Simulation summary

With r²SCAN+rVV10, we obtain for V$_\text{Ga}^{0}$ in orthorhombic Ba1 Bi2 Ga1 (space group Cccm, orthorhombic) (Ga-rich) a formation enthalpy of 0.02 eV.
Calculations on Zn8CrTa15N32 (space group P1) with r2SCAN (remark: the magnetic order is undecided) yield a magnetization M of 0.02 μB per atom.
With LDA, we obtain for hexagonal La1 Pd6 Si4 (space group P-6m2, hexagonal) a cell volume per atom of 15.1 A^3/atom.
Calculations on tetragonal Hg1 Te4 Zn3 (space group I-42m, tetragonal) with HSE06 yield a calculated E$_g$ (direct) of 1.63 eV and a calculated energy gap including spin-orbit interaction of 1.33 eV.
With HSE06, we obtain for orthorhombic F5 K2 Mo1 (space group Pnma, orthorhombic) a calculated E$_g$ (direct) of 4.52 eV and a calculated energy gap including spin-orbit interaction of 4.46 eV.
With a calculation of the electrons' pair interaction (RPA screening on LDA's bands, with Morel-Anderson retardation), we obtain for La2MoN3 (space group Immm) a Coulomb pseudopotential μ* for a phonon energy of 25 meV of 0.13.
With r2SCAN, we obtain for a (110) slab of cubic Bi1 H1 Rh3 (space group Pm-3m, cubic) an electron work function of 4.55 eV.
Calculations on Ru2NbAl (space group Fm-3m) with r2SCAN yield a formation energy of -0.75 eV atom⁻¹.
With r2SCAN, we obtain for orthorhombic lithium metagermanate (space group Cmc2$_1$, orthorhombic) a mass per unit volume of 3.50 g/cm³, an E$_{compound}$ − E$_{competing}$ phases of 14 meV/atom and an energy of cohesion of 4.69 eV atom⁻¹. Measurements on it find a density of 3.53 g/cm³ (orthorhombic).
Calculations on rhombohedral Fe3 Ir1 Sc2 (space group R-3m, rhombohedral) with r2SCAN yield a calculated energy band gap of 0.00 eV.
With r²SCAN+rVV10, we obtain for the (11-20) surface of Ti5CuSb3 (space group P63/mcm) an electron work function of 4.34 eV.
Calculations on a (111) slab of cubic Cu1 Pd6 Te1 (space group Fm-3m, cubic) (slab: large) with BEEF-vdW, on RPBE's structures yield an E$_{ads}$(C) from BEEF-vdW of 2.33 eV, a ΔE_CH$_3$* (BEEF-vdW) of 0.78 eV and a ΔΔE_ads(C − CH$_3$) from DFT with BEEF-vdW of 1.55 eV.